Relaxed structures from a DFT study of an O vacancy near the interface of amorphous La2O3 on amorphous HfO2

They can include metastable forms and reference structures, such as a clean host or a free molecule. Learned potentials proposed many of the starting structures, and made any amorphous part.

A periodic cell (Hf40La36O133, charge +2), relaxed in r2SCAN:
209
Lattice="11 0 0 0 11 0 0 0 24.8596" pbc="T T T"
La 1.925 8.97 0.06
O 8.331 2.28 0.341
O 4.465 6.149 0.339
Hf 9.556 6.869 0.336
O 0.552 6.976 0.538
O 0.735 10.676 0.837
La 1.558 4.544 0.856
La 7.763 10.464 1.046
La 4.351 1.883 1.109
O 9.058 8.352 1.493
O 0.352 2.818 1.617
La 7.467 4.293 1.625
O 5.97 8.555 1.64
O 9.383 5.569 1.877
O 2.84 8.373 2.042
O 6.001 0.543 2.231
O 3.47 3.802 2.28
La 0.678 0.636 2.947
La 3.963 6.085 2.948
O 9.262 0.127 3.021
O 3.206 0.738 3.14
O 6.261 5.659 3.139
La 0.529 7.838 3.119
O 1.361 5.697 3.25
La 4.532 9.72 3.202
La 7.643 7.614 3.456
O 8.032 3.398 3.666
La 10.447 4.082 3.733
La 7.437 1.124 4.082
O 0.97 9.832 4.423
La 3.329 2.716 4.522
O 9.684 7.772 4.498
O 6.616 9.418 4.507
O 0.869 2.394 4.577
O 3.962 8.004 4.883
O 4.09 4.883 5.051
O 5.635 2.227 5.277
La 6.441 4.462 5.401
La 9.82 9.96 5.733
O 7.284 6.622 5.81
O 10.045 4.298 5.936
O 8.463 0.83 6.192
La 2.585 10.438 6.179
La 2.623 6.413 6.462
La 5.688 8.235 6.544
O 0.619 7.55 6.585
O 2.77 1.859 6.739
La 9.567 6.476 6.662
La 0.455 2.554 6.958
O 5.042 10.453 7.095
O 0.536 10.795 7.154
La 6.547 1.196 7.464
O 1.694 4.505 7.675
O 3.034 8.682 7.735
O 9.078 8.79 7.663
O 6.463 3.526 7.881
O 4.37 5.805 7.903
La 3.871 3.452 8.259
La 0.619 8.792 8.564
O 9.617 5.996 8.979
O 5.89 8.129 9.092
O 0.471 2.361 9.364
La 4.326 9.971 9.353
O 7.406 0.216 9.548
O 4.51 1.365 9.531
La 7.688 4.805 9.561
La 8.028 8.906 9.729
La 0.606 4.947 9.919
La 4.041 6.592 10.016
O 1.76 7.074 9.985
O 2.072 10.323 9.986
La 9.699 0.954 10.216
O 2.896 4.022 10.374
O 10.223 9.575 10.42
O 8.984 3.286 10.545
La 2.13 1.445 10.729
O 5.866 4.141 11.123
La 6.166 1.803 11.304
O 3.935 8.596 11.56
O 7.847 5.976 11.725
La 1.344 8.864 11.775
O 8.375 1.168 12.175
O 0.102 1.354 12.218
O 10.829 7.106 12.344
O 3.889 1.654 12.357
O 0.954 4.657 12.417
O 4.424 5.922 12.374
O 7.641 9.547 12.351
La 3.173 3.924 12.776
Hf 6.375 5.184 12.825
La 9.612 3.25 12.865
La 8.71 7.684 13.084
O 2.063 10.741 13.221
O 7.205 3.336 13.334
Hf 4.255 7.742 13.336
O 6.044 0.795 13.626
O 2.251 7.513 13.589
O 6.252 7.228 13.677
Hf 8.042 10.966 13.658
Hf 0.769 6.184 13.807
Hf 3.889 0.409 14.003
Hf 0.432 0.6 14.131
O 9.903 9.912 14.139
O 4.438 9.479 14.431
O 5.253 4.413 14.495
O 9.623 1.566 14.568
O 1.395 2.295 14.603
O 10.614 4.582 14.717
O 7.926 5.871 14.823
O 2.418 5.051 14.877
Hf 6.308 2.491 14.952
O 10.346 7.266 15.024
O 4.204 2.048 15.067
O 7.675 9.019 15.436
O 4.48 7.099 15.495
O 7.522 0.824 15.689
Hf 6.583 7.158 15.74
Hf 1.151 3.726 15.932
O 2.749 10.922 15.924
O 8.097 3.365 16.055
Hf 4.142 4.917 16.116
Hf 9.422 5.474 16.128
Hf 9.75 8.958 16.064
O 0.028 0.083 16.209
Hf 3.991 9.134 16.418
O 5.152 0.062 16.489
Hf 9.331 1.486 16.67
O 5.474 3.048 16.88
O 2.908 3.47 16.903
O 0.436 5.696 16.898
O 8.713 7.239 17.032
Hf 6.87 10.306 17.031
Hf 3.794 1.567 17.157
O 10.748 2.943 17.19
O 5.954 5.6 17.182
O 2.26 8.411 17.174
O 5.797 8.485 17.242
O 8.868 10.498 17.441
O 3.362 6.067 17.643
Hf 1.483 10.381 17.559
O 10.879 8.989 17.74
Hf 7.142 3.707 17.846
O 8.801 4.913 18.028
O 1.904 1.402 18.105
O 7.958 1.882 18.235
Hf 1.476 6.659 18.274
O 3.529 10.328 18.284
Hf 4.875 6.304 18.94
O 6.293 10.396 18.986
O 4.647 1.734 19.136
O 1.415 4.624 19.119
Hf 8.875 6.568 19.13
O 10.175 1.105 19.152
Hf 0.646 2.698 19.164
O 8.53 8.577 19.233
Hf 9.893 10.088 19.339
O 6.875 6.6 19.51
O 10.88 7.061 19.623
O 0.979 10.31 19.584
O 7.051 3.501 19.865
O 4.482 4.638 19.87
Hf 4.506 10.831 19.947
O 2.711 6.726 20.117
O 4.808 7.984 20.072
Hf 6.708 8.681 20.091
O 10.013 3.319 20.328
Hf 8.461 1.93 20.355
Hf 5.295 2.852 20.723
O 8.521 10.835 20.842
O 1.775 2.768 20.907
Hf 2.511 4.781 20.893
O 9.13 5.885 21.172
O 3.228 9.719 21.222
O 10.372 9.235 21.304
O 5.79 9.977 21.411
Hf 1.294 10.036 21.501
O 4.154 1.099 21.646
O 6.717 1.727 21.618
Hf 10.823 7.167 21.687
O 7.577 7.982 21.733
O 0.732 5.399 21.819
Hf 3.685 7.694 21.842
O 3.92 3.575 22.054
Hf 10.28 4.015 22.257
O 1.553 8.171 22.389
O 9.021 2.401 22.489
O 6.534 4.34 22.545
Hf 8.569 9.577 22.547
O 3.14 5.899 22.587
Hf 7.609 6.108 22.616
O 1.124 0.56 22.668
O 5.508 6.719 22.739
Hf 2.565 2.097 22.839
Hf 5.001 10.691 23.119
O 9.597 7.785 23.256
O 0.71 3.176 23.44
Hf 7.197 2.494 23.569
Hf 4.673 4.84 23.63
O 9.24 5.08 23.64
O 4.121 8.825 23.683
O 6.753 9.389 23.853
O 9.162 10.673 24.003
O 3.403 0.612 24.115
O 6.112 0.925 24.196
O 3.178 3.405 24.367
La 10.532 1.452 24.591
O 7.392 6.593 24.624
Hf 5.69 7.76 24.7
O 5.86 3.555 24.833

A periodic cell (Hf40La36O133), relaxed in r2SCAN:
209
Lattice="11 0 0 0 11 0 0 0 24.8596" pbc="T T T"
La 2.044 9.018 0.105
O 8.33 2.263 0.322
O 4.375 6.153 0.326
Hf 9.526 6.928 0.357
O 0.528 7.01 0.554
La 1.591 4.55 0.874
La 7.526 10.46 0.909
O 0.764 10.695 0.859
La 4.353 1.789 1.072
O 9.044 8.427 1.488
O 0.339 2.824 1.622
La 7.488 4.259 1.617
O 6.043 8.263 1.783
O 9.336 5.643 1.922
O 2.831 8.261 2.115
O 6.094 0.682 2.283
O 3.484 3.77 2.286
La 4.027 6.083 2.95
La 0.765 0.648 2.977
La 0.573 7.827 3.08
La 4.579 9.693 3.074
O 3.261 0.708 3.2
O 6.306 5.566 3.181
O 1.379 5.67 3.226
La 7.712 7.568 3.442
O 9.504 0.091 3.473
O 8.108 3.358 3.651
La 10.48 4.086 3.731
La 7.523 1.088 4.118
O 1.098 9.802 4.434
La 3.407 2.719 4.511
O 9.764 7.738 4.524
O 6.701 9.423 4.504
O 0.952 2.437 4.587
O 4.054 7.955 4.873
O 4.141 4.87 5.085
O 5.72 2.213 5.321
La 6.513 4.444 5.384
La 9.898 9.977 5.666
O 7.333 6.607 5.834
O 10.053 4.28 5.941
La 2.679 10.47 6.133
O 8.52 0.837 6.302
La 2.699 6.436 6.463
La 5.771 8.282 6.478
La 9.611 6.473 6.675
O 0.676 7.5 6.652
O 2.821 1.877 6.751
La 0.483 2.551 6.945
O 5.107 10.469 7.109
O 0.621 10.829 7.127
La 6.6 1.216 7.482
O 1.716 4.51 7.685
O 3.085 8.711 7.716
O 9.128 8.766 7.68
O 6.463 3.55 7.892
O 4.386 5.796 7.949
La 3.907 3.454 8.248
La 0.678 8.857 8.525
O 9.604 5.931 9.004
O 5.925 8.109 9.116
La 4.384 9.99 9.347
O 0.404 2.398 9.382
O 4.544 1.379 9.539
La 7.636 4.813 9.546
O 7.389 0.154 9.58
La 8.071 8.868 9.703
La 0.662 4.989 9.878
La 4.084 6.62 10.026
O 1.797 7.106 9.981
O 2.12 10.345 9.982
La 9.669 0.936 10.206
O 2.884 3.988 10.372
O 10.262 9.584 10.418
O 8.692 3.126 10.537
La 2.118 1.466 10.705
O 5.814 4.174 11.132
La 6.213 1.827 11.294
O 3.949 8.615 11.573
O 7.893 5.896 11.772
La 1.352 8.869 11.754
O 8.385 1.11 12.213
O 0.086 1.38 12.211
O 3.864 1.657 12.345
O 10.829 7.12 12.328
O 0.946 4.668 12.395
O 4.402 5.935 12.386
O 7.615 9.503 12.365
La 9.571 3.236 12.84
La 3.167 3.922 12.759
Hf 6.357 5.178 12.837
La 8.706 7.656 13.081
O 2.031 10.74 13.219
O 7.181 3.317 13.328
Hf 4.243 7.751 13.346
O 6.02 0.786 13.618
O 2.238 7.52 13.587
O 6.244 7.222 13.67
Hf 8 10.914 13.675
Hf 0.757 6.183 13.791
Hf 3.858 0.416 13.986
Hf 0.402 0.611 14.126
O 9.878 9.919 14.146
O 4.423 9.493 14.431
O 5.235 4.403 14.483
O 9.629 1.608 14.586
O 1.402 2.29 14.588
O 10.587 4.578 14.687
O 7.903 5.864 14.827
O 2.401 5.05 14.859
Hf 6.288 2.471 14.952
O 10.325 7.264 15.005
O 4.19 2.043 15.06
O 7.651 9.026 15.428
O 4.472 7.113 15.49
O 7.511 0.824 15.685
Hf 6.571 7.165 15.739
Hf 1.134 3.723 15.908
O 2.735 10.923 15.919
O 8.075 3.376 16.056
Hf 4.123 4.906 16.105
Hf 9.403 5.455 16.127
Hf 9.728 8.947 16.062
O 0.019 0.088 16.203
Hf 3.977 9.16 16.422
O 5.145 0.075 16.49
Hf 9.315 1.492 16.686
O 5.445 3.059 16.864
O 2.886 3.466 16.885
O 0.416 5.699 16.859
O 8.688 7.231 17.015
Hf 6.851 10.316 17.058
Hf 3.774 1.56 17.167
O 10.716 2.975 17.163
O 5.926 5.602 17.165
O 2.254 8.425 17.182
O 5.782 8.5 17.24
O 8.854 10.487 17.417
O 3.323 6.063 17.604
Hf 1.461 10.389 17.564
O 10.866 8.973 17.727
Hf 7.107 3.718 17.84
O 8.775 4.919 18.032
O 1.87 1.416 18.084
O 7.895 1.874 18.215
Hf 1.436 6.667 18.256
O 3.508 10.372 18.28
Hf 4.828 6.307 18.915
O 6.273 10.412 19.003
O 10.129 1.115 19.051
O 4.636 1.746 19.113
Hf 0.612 2.709 19.145
O 1.371 4.626 19.08
Hf 8.826 6.569 19.149
O 8.48 8.586 19.201
Hf 9.85 10.096 19.323
O 6.823 6.604 19.48
O 10.838 7.051 19.607
O 0.923 10.336 19.577
O 7.028 3.52 19.848
O 4.446 4.635 19.835
O 4.763 7.993 20.026
Hf 4.478 10.845 19.995
O 2.666 6.71 20.054
Hf 6.658 8.682 20.092
Hf 8.425 1.943 20.339
O 9.991 3.305 20.318
Hf 5.263 2.853 20.715
O 8.516 10.857 20.821
O 1.754 2.775 20.863
Hf 2.478 4.776 20.864
O 9.094 5.872 21.175
O 3.16 9.711 21.153
O 10.331 9.216 21.272
O 5.74 9.956 21.445
Hf 1.248 10.031 21.497
O 4.121 1.126 21.608
O 6.706 1.746 21.583
Hf 10.789 7.163 21.683
O 7.579 7.967 21.683
O 0.698 5.39 21.787
Hf 3.647 7.675 21.799
O 3.896 3.59 22.035
Hf 10.239 4.022 22.266
O 1.505 8.16 22.363
O 8.999 2.397 22.468
O 6.517 4.343 22.537
O 3.114 5.885 22.539
Hf 8.544 9.571 22.532
O 1.058 0.58 22.624
Hf 7.57 6.136 22.66
O 5.489 6.707 22.743
Hf 2.534 2.117 22.811
O 9.56 7.779 23.246
Hf 4.939 10.608 23.25
O 0.675 3.18 23.428
Hf 7.187 2.511 23.547
O 4.012 8.717 23.528
Hf 4.655 4.846 23.628
O 9.208 5.069 23.657
O 6.781 9.314 23.797
O 3.313 0.646 24.024
O 9.123 10.67 23.995
O 6.123 0.934 24.151
O 3.164 3.409 24.352
La 10.528 1.425 24.591
O 7.359 6.624 24.64
Hf 5.577 7.822 24.743
O 5.851 3.558 24.826

A periodic cell (Hf40La36O133), relaxed in r2SCAN:
209
Lattice="11 0 0 0 11 0 0 0 24.8596" pbc="T T T"
La 1.968 9.122 0.076
O 4.451 6.161 0.298
Hf 9.658 7.097 0.328
O 8.288 2.154 0.374
La 1.249 4.663 0.408
O 0.611 7.254 0.776
La 7.625 10.546 0.928
O 0.709 10.781 0.872
La 4.371 1.944 1.097
O 0.333 2.969 1.534
La 7.603 4.346 1.463
O 8.924 8.494 1.473
O 5.928 8.57 1.591
O 9.556 5.579 1.69
O 2.886 8.511 2.054
O 6.005 0.591 2.258
O 3.667 3.805 2.349
La 4.029 6.008 2.839
La 0.75 0.764 2.965
O 6.373 5.702 3.048
O 3.242 0.817 3.135
La 4.55 9.773 3.224
La 0.743 7.946 3.278
O 9.469 0.127 3.393
La 7.68 7.703 3.429
O 8.155 3.463 3.549
La 10.584 4.247 3.699
O 1.544 5.866 3.731
La 7.553 1.217 4.016
La 3.438 2.767 4.529
O 9.724 7.821 4.472
O 6.606 9.423 4.514
O 1.09 9.977 4.469
O 0.957 2.552 4.551
O 4.261 4.935 5.029
O 3.885 8.186 4.989
O 5.75 2.254 5.26
La 6.585 4.502 5.287
La 9.865 10.057 5.687
O 7.312 6.657 5.81
O 10.002 4.355 5.889
O 8.474 0.903 6.197
La 2.647 10.459 6.226
La 2.599 6.402 6.317
O 0.663 7.653 6.53
La 9.596 6.554 6.632
La 5.676 8.23 6.558
O 2.821 1.921 6.743
La 0.476 2.611 6.919
O 5.065 10.463 7.126
O 0.562 10.87 7.18
La 6.557 1.23 7.42
O 1.667 4.551 7.639
O 9.091 8.825 7.657
O 3.052 8.719 7.837
O 6.453 3.552 7.913
O 4.326 5.862 7.873
La 3.9 3.51 8.248
La 0.644 8.842 8.546
O 9.602 6.02 8.954
O 5.902 8.129 9.107
O 0.462 2.403 9.335
La 4.353 9.992 9.388
O 7.399 0.237 9.536
O 4.478 1.396 9.542
La 7.679 4.824 9.55
La 8.046 8.926 9.699
La 0.578 4.964 9.906
La 3.982 6.635 9.973
O 1.703 7.103 10.009
O 2.078 10.348 10.014
La 9.695 0.981 10.187
O 2.883 4.073 10.352
O 10.231 9.605 10.411
O 8.994 3.306 10.535
La 2.126 1.473 10.693
O 5.861 4.127 11.116
La 6.15 1.804 11.294
O 3.915 8.603 11.566
O 7.852 5.939 11.74
La 1.311 8.867 11.778
O 8.362 1.161 12.152
O 0.091 1.358 12.205
O 4.412 5.915 12.345
O 10.8 7.095 12.347
O 7.625 9.535 12.332
O 3.856 1.658 12.358
O 0.926 4.645 12.406
La 3.152 3.935 12.764
Hf 6.358 5.166 12.823
La 9.593 3.245 12.863
La 8.68 7.671 13.084
O 2.036 10.724 13.229
O 7.182 3.314 13.332
Hf 4.235 7.721 13.329
O 6.023 0.775 13.603
O 2.23 7.487 13.579
Hf 8.027 10.958 13.64
O 6.233 7.205 13.669
Hf 0.74 6.164 13.81
Hf 3.867 0.388 13.995
Hf 0.408 0.591 14.123
O 9.874 9.886 14.12
O 4.42 9.458 14.422
O 9.587 1.535 14.55
O 5.221 4.389 14.48
O 1.354 2.278 14.616
O 10.588 4.558 14.713
O 7.9 5.833 14.811
O 2.389 5.029 14.872
Hf 6.285 2.465 14.953
O 10.317 7.241 15.015
O 4.193 2.007 15.071
O 7.651 8.981 15.426
O 4.459 7.071 15.479
O 7.493 0.783 15.671
Hf 6.566 7.126 15.743
O 2.731 10.884 15.913
Hf 1.127 3.708 15.958
O 8.064 3.338 16.055
Hf 4.123 4.896 16.12
Hf 9.383 5.433 16.137
Hf 9.72 8.924 16.056
O 10.995 0.031 16.191
Hf 3.964 9.106 16.411
O 5.133 0.032 16.499
Hf 9.292 1.446 16.663
O 5.452 3.028 16.873
O 2.904 3.435 16.877
O 0.4 5.664 16.881
O 8.672 7.193 17.024
Hf 6.841 10.262 17.044
Hf 3.775 1.533 17.175
O 10.694 2.904 17.164
O 5.936 5.581 17.19
O 2.237 8.378 17.171
O 5.768 8.454 17.22
O 8.842 10.443 17.426
Hf 1.456 10.345 17.548
O 3.34 6.042 17.631
O 10.856 8.924 17.727
Hf 7.112 3.664 17.865
O 8.764 4.88 18.038
O 1.862 1.371 18.06
O 7.912 1.822 18.201
Hf 1.425 6.617 18.287
O 3.5 10.304 18.276
O 1.419 4.528 19.024
Hf 4.84 6.27 18.957
O 6.266 10.318 18.994
O 10.132 1.044 19.132
O 4.63 1.693 19.142
Hf 0.587 2.64 19.166
Hf 8.883 6.511 19.185
O 8.488 8.504 19.219
Hf 9.865 10.008 19.327
O 6.847 6.53 19.61
O 10.851 6.943 19.635
O 0.948 10.277 19.564
O 4.471 4.573 19.832
O 7.049 3.428 19.869
Hf 4.487 10.791 19.947
O 2.72 6.661 20.082
O 4.796 7.956 20.085
Hf 6.707 8.627 20.164
O 9.956 3.302 20.304
Hf 8.454 1.855 20.352
Hf 5.277 2.848 20.788
Hf 2.448 4.699 20.829
O 8.48 10.746 20.787
O 1.723 2.632 20.854
O 9.06 5.819 21.243
O 3.174 9.664 21.177
O 10.345 9.142 21.251
O 5.754 9.95 21.421
Hf 1.239 9.947 21.481
O 6.717 1.677 21.636
O 0.681 5.238 21.588
O 4.136 1.066 21.659
Hf 3.64 7.657 21.847
O 7.617 7.933 21.806
Hf 10.826 7.04 21.895
O 3.752 3.516 22.02
Hf 10.122 4.048 22.265
O 6.158 4.238 22.316
O 9.099 2.184 22.409
O 1.554 8.116 22.428
Hf 7.413 5.938 22.529
Hf 8.597 9.566 22.542
O 3.038 5.858 22.581
O 1.092 0.464 22.673
O 5.432 6.691 22.7
Hf 2.496 2.031 22.811
Hf 5.003 10.712 23.13
O 0.644 3.174 23.397
O 9.77 8.09 23.389
Hf 7.275 2.553 23.492
O 8.426 4.375 23.464
Hf 4.54 4.775 23.613
O 4.128 8.815 23.66
O 6.719 9.427 23.845
O 9.088 10.735 23.982
O 3.366 0.582 24.123
O 6.068 0.978 24.205
O 3.097 3.391 24.365
O 7.464 6.632 24.484
La 10.495 1.434 24.565
Hf 5.711 7.746 24.657
O 5.87 3.622 24.777

A periodic cell (Hf40La36O133, charge +1, net moment 1 μB), relaxed in r2SCAN:
209
Lattice="11 0 0 0 11 0 0 0 24.8596" pbc="T T T"
La 1.916 8.993 0.047
O 8.333 2.301 0.331
O 4.475 6.157 0.338
Hf 9.546 6.878 0.329
O 0.542 6.988 0.519
O 0.715 10.696 0.831
La 1.55 4.566 0.852
La 4.33 1.905 1.107
La 7.765 10.489 1.056
O 9.069 8.365 1.499
O 0.342 2.835 1.601
La 7.434 4.306 1.634
O 5.968 8.574 1.631
O 9.359 5.579 1.871
O 2.824 8.395 2.017
O 5.978 0.572 2.214
O 3.458 3.813 2.279
La 0.632 0.663 2.944
O 9.212 0.164 3.019
La 3.934 6.125 2.959
O 6.233 5.685 3.129
La 0.484 7.849 3.094
O 3.17 0.756 3.175
O 1.333 5.7 3.195
La 4.508 9.746 3.171
La 7.625 7.622 3.456
O 8 3.415 3.667
La 10.412 4.101 3.731
La 7.364 1.148 4.11
O 0.904 9.836 4.392
La 3.277 2.774 4.526
O 9.671 7.751 4.497
O 6.616 9.473 4.464
O 0.82 2.408 4.584
O 3.958 8.02 4.814
O 4.037 4.931 5.058
O 5.576 2.288 5.278
La 6.397 4.513 5.425
La 9.759 9.976 5.708
O 7.247 6.686 5.784
O 9.999 4.324 5.923
La 2.542 10.562 6.112
O 8.397 0.831 6.2
La 2.608 6.488 6.519
La 5.654 8.343 6.486
O 0.559 7.507 6.647
La 9.511 6.476 6.711
O 2.7 1.928 6.767
La 0.383 2.625 7
O 5.004 10.574 7.005
O 0.469 10.856 7.11
La 6.524 1.26 7.527
O 2.947 8.844 7.61
O 9.068 8.784 7.635
O 1.669 4.554 7.688
O 6.455 3.619 7.821
O 4.375 5.868 7.899
La 3.859 3.502 8.237
La 0.578 8.894 8.522
O 5.762 8.321 8.932
O 9.575 5.864 9.037
La 4.253 10.104 9.293
O 4.582 1.452 9.433
O 0.243 2.431 9.4
O 7.306 0.156 9.611
La 7.638 4.727 9.632
La 7.923 8.848 9.705
O 1.88 7.133 9.894
La 0.7 5.097 9.954
La 4.266 6.672 10.034
O 2.002 10.412 9.965
La 9.598 0.848 10.29
O 2.853 3.932 10.33
O 10.175 9.476 10.431
O 8.407 2.855 10.589
La 1.988 1.549 10.7
O 5.78 4.114 11.21
La 6.206 1.757 11.334
O 3.97 8.628 11.547
La 1.415 8.784 11.702
O 0.021 1.383 12.18
O 8.255 5.314 12.152
O 10.926 6.998 12.246
O 7.529 9.286 12.219
O 3.811 1.584 12.274
O 1.034 4.59 12.413
O 4.42 5.951 12.386
O 8.421 0.974 12.469
La 3.277 3.908 12.712
La 9.403 3.259 12.88
Hf 6.369 5.111 12.905
La 8.774 7.458 12.952
O 1.92 10.573 13.231
Hf 4.308 7.767 13.34
O 7.063 3.161 13.397
O 5.93 0.657 13.649
O 2.312 7.455 13.572
Hf 7.745 10.603 13.64
O 6.311 7.156 13.661
Hf 0.839 6.123 13.783
Hf 0.288 0.501 13.99
Hf 3.662 0.478 13.978
O 9.785 9.963 14.09
O 1.799 1.95 14.367
O 4.365 9.556 14.399
O 5.231 4.457 14.529
O 10.639 4.61 14.691
O 10.245 2.037 14.881
O 2.356 4.878 14.851
O 7.936 5.815 14.913
O 10.358 7.299 14.925
Hf 6.309 2.281 15.023
O 4.253 2.058 15.068
O 7.66 9.009 15.385
O 4.517 7.202 15.488
O 7.739 0.752 15.574
Hf 1.057 3.331 15.575
Hf 6.604 7.113 15.75
Hf 9.795 8.972 16.02
O 2.833 10.928 15.993
O 8.07 3.243 16.094
Hf 4.049 4.759 16.133
O 0.085 10.896 16.116
Hf 9.512 5.514 16.153
Hf 4.058 9.155 16.391
O 5.306 0.184 16.51
Hf 9.393 1.516 16.769
O 2.741 3.322 16.817
O 5.394 3.072 16.927
O 0.359 5.902 16.949
O 8.735 7.278 17.021
Hf 6.938 10.3 17.06
Hf 3.796 1.537 17.181
O 10.828 3.023 17.203
O 5.934 5.582 17.184
O 2.349 8.417 17.182
O 5.859 8.508 17.256
O 8.922 10.459 17.43
O 3.353 6.008 17.606
Hf 1.514 10.338 17.551
O 10.925 8.934 17.74
Hf 7.117 3.733 17.817
O 8.789 4.922 18.004
O 1.912 1.335 18.146
O 7.899 1.846 18.235
Hf 1.484 6.708 18.27
O 3.603 10.34 18.286
O 10.199 1.106 18.938
Hf 4.87 6.31 18.902
O 6.346 10.403 19.01
Hf 0.72 2.747 19.09
O 1.44 4.673 19.128
Hf 8.907 6.583 19.107
O 4.652 1.74 19.159
O 8.557 8.587 19.247
Hf 9.927 10.088 19.315
O 6.893 6.606 19.48
O 0.992 10.291 19.586
O 10.892 7.084 19.662
O 7.067 3.519 19.842
O 4.502 4.652 19.861
Hf 4.551 10.838 19.957
O 2.758 6.744 20.119
O 4.825 7.995 20.052
Hf 6.722 8.662 20.078
Hf 8.465 1.94 20.32
O 10.069 3.256 20.302
Hf 5.316 2.872 20.717
O 8.606 10.894 20.822
O 1.826 2.79 20.886
Hf 2.53 4.801 20.892
O 9.14 5.866 21.156
O 3.261 9.733 21.237
O 10.385 9.249 21.321
O 5.839 9.977 21.424
Hf 1.314 10.037 21.499
O 6.746 1.739 21.591
O 4.186 1.108 21.662
Hf 10.824 7.179 21.704
O 7.6 7.983 21.722
O 0.749 5.416 21.817
Hf 3.709 7.698 21.832
O 3.949 3.591 22.055
Hf 10.295 4.024 22.223
O 1.568 8.175 22.385
O 9.021 2.438 22.483
O 6.551 4.349 22.544
Hf 8.569 9.6 22.534
O 3.152 5.913 22.594
Hf 7.628 6.113 22.606
O 1.138 0.57 22.652
O 5.521 6.729 22.727
Hf 2.579 2.111 22.82
Hf 5.004 10.69 23.121
O 9.585 7.815 23.262
O 0.717 3.182 23.41
Hf 7.203 2.502 23.561
Hf 4.681 4.853 23.629
O 9.278 5.112 23.621
O 4.128 8.829 23.69
O 6.766 9.388 23.856
O 9.15 10.7 23.991
O 3.403 0.616 24.117
O 6.119 0.929 24.181
O 3.175 3.418 24.357
La 10.532 1.476 24.568
O 7.395 6.588 24.619
Hf 5.699 7.769 24.696
O 5.854 3.555 24.826
